DFT results

SrNiSeO₆ (space group P312) by evGW0@r²SCAN -> calculated electronic band gap 3.36 eV
Ca2SF2 (space group P-3m1) by HSE06 hybrid DFT -> calculated electronic band gap 4.78 eV
HfZrTi2Nb4Ge4 (space group Amm2), at 16 GPa by TM -> calculated electronic band gap 0.00 eV
hexagonal zinc(II) selenide, +3% uniaxial strain along [11-20] by DFT (PBEsol) -> calculated electronic band gap 1.18 eV [experimental value: unstrained ZnSe (wurtzite, P63mc): band gap 2.8 eV (300 K, direct)]
Ba₂Mg₂AgAu₃Zn₂ (space group C2) by v2-sregTM -> calculated electronic band gap 0.00 eV
InAl₅PAs₅ (space group P3m1) by HSE06 hybrid DFT -> calculated electronic band gap 1.74 eV
Ga₃Al₄BN₈ (space group P3m1) by r2SCAN meta-GGA -> calculated electronic band gap 3.26 eV
Mn2CrTiS6 (space group R3) by HISS (remark: not the ground state) -> calculated electronic band gap 0.00 eV
C₂H₆Mg (space group P2₁/c) by DD-RSH-CAM -> calculated electronic band gap 6.52 eV
Co₃Ru₇ (space group C2/m), on the lattice of Co3Ni7 by r2SCAN meta-GGA -> calculated electronic band gap 0.00 eV
β-silver gallium oxide by HSE06 hybrid DFT -> calculated electronic band gap 1.83 eV [experimental value: band gap 2.18 eV (β, cristobalite structure)]
Zn₂Ge₂AsP₂Sb (space group P1) by DFT (PBEsol) -> calculated electronic band gap 0.44 eV
TiPtGa (space group P6₃/mmc) by HSE06 hybrid DFT -> calculated electronic band gap 0.00 eV
BiAs₃Se₆ (space group P2₁/m), -0.75% biaxial strain in the (001) plane by evGW0@r²SCAN -> calculated electronic band gap 0.99 eV
TaOsAgO₆ (space group P312), +2% biaxial strain in the (0001) plane by DFT (PBEsol) -> calculated electronic band gap 0.00 eV
La₄FeCuCo₂Ge₈ (space group Cm), at 5 GPa by r²SCAN+rVV10+SOC -> calculated electronic band gap 0.00 eV